DFT results

r²SCAN+rVV10 predicts that rhombohedral Ge4Te3Se (#160) has a mass per unit volume of 5.90 g/cm³, a formation energy with respect to competing phases of 47 meV/atom and an E_coh per atom of 3.36 eV per atom.
r2SCAN meta-GGA gives orthorhombic Zr2V2FeCo (#38) a mass per unit volume of 7.11 g/cm³, a formation energy with respect to competing phases of 52 meV/atom, an E_coh per atom of 5.13 eV per atom and a density of states at the Fermi energy of 0.87 per eV per atom.
r2SCAN meta-GGA gives TiTaN2 (P4/mmm) a mass per unit volume of 10.56 g/cm³, a formation energy with respect to competing phases of 154 meV/atom, an E_coh per atom of 7.05 eV per atom and a density of states at the Fermi energy of 0.42 per eV per atom.
r2SCAN meta-GGA gives tetragonal CaNi2Si3 (#139) a mass per unit volume of 4.37 g/cm³, a formation energy with respect to competing phases of 70 meV/atom, an E_coh per atom of 4.74 eV per atom and a density of states at the Fermi energy of 0.43 per eV per atom.
r²SCAN+rVV10 predicts that triclinic KSbSe2 (#2) has a mass per unit volume of 4.38 g/cm³, a formation energy with respect to competing phases of -19 meV/atom and an E_coh per atom of 3.09 eV per atom.
r2SCAN meta-GGA gives cubic Ge32SbSe31 (#221) a mass per unit volume of 5.72 g/cm³, a formation energy with respect to competing phases of 110 meV/atom, an E_coh per atom of 3.32 eV per atom and a density of states at the Fermi energy of 0.11 per eV per atom.
r²SCAN+rVV10 gives ilmenite ZnSnO3 a mass per unit volume of 6.83 g/cm³, a formation energy with respect to competing phases of 47 meV/atom and an E_coh per atom of 4.53 eV per atom.
r2SCAN meta-GGA gives tetragonal BaMg8Al4 (#139) a mass per unit volume of 2.51 g/cm³, a formation energy with respect to competing phases of 15 meV/atom, an E_coh per atom of 2.41 eV per atom and a density of states at the Fermi energy of 0.37 per eV per atom.
r2SCAN meta-GGA predicts that PrSbO4 (P21/c) has a mass per unit volume of 6.68 g/cm³ and a formation energy with respect to competing phases of -54 meV/atom.
r2SCAN meta-GGA predicts that monoclinic Nb3Mo7 (#12) has a mass per unit volume of 9.71 g/cm³, a formation energy with respect to competing phases of 6 meV/atom, an E_coh per atom of 5.97 eV per atom and a density of states at the Fermi energy of 0.47 per eV per atom.
r2SCAN meta-GGA gives HoNi4Zn8 (I4/mmm) a mass per unit volume of 8.64 g/cm³, a formation energy with respect to competing phases of -4 meV/atom and a density of states at the Fermi energy of 0.50 per eV per atom.
r2SCAN meta-GGA gives monoclinic Cu2SiSe3 (#9) a mass per unit volume of 5.26 g/cm³, a formation energy with respect to competing phases of 18 meV/atom and an E_coh per atom of 3.70 eV per atom. Experimentally, it has a density of 5.237 g/cm³ (β, monoclinic, X-ray density).